Formula  Symmetry  Functional  Calculated band gap [eV]
In2Al3As3P2  R3m, No. 160  DFT (r2SCAN)  1.82